Computed values

1. monoclinic F3 P3 Pt1 Ta2 (space group Cm): PBE+D3(BJ) average of the 2 shortest interatomic distances from the Pt site 2.388 Å